Calculated properties

Task: estimate the DFT (r2SCAN) result for RbTi2(PO4)3 (R-3c).
Answer: bulk elastic modulus 127 GPa
As measured, it has a bulk modulus of 104 GPa (R-3c, single crystal, high-pressure single-crystal XRD).

Q: What does r²SCAN + SOC give for the potassium lithium calcium chloride KLi3Ca4Cl12 (Im-3)?
A: The r2SCAN gap with SOC is 6.16 eV.

Q: What does DFT (r2SCAN) give for Y3Cu2Au (P4/mmm)?
A: The worst-axis ρ0λ is 15.2 ×10⁻¹⁶ Ω m².

Q: What does DFT (r2SCAN) give for Sr2NiPt3Ga4 intermetallic (P-4m2)?
A: The closest Ni–Ga contact distance is 2.48 Å, the closest Pt–Ga contact distance is 2.48 Å and the closest Sr–Ni contact distance is 3.31 Å.